At the r2SCAN level, the Σ51 (1 1 10)[1-10] symmetric tilt grain boundary in bcc Mo shows a minimum Mo-Mo distance of 2.39 Å.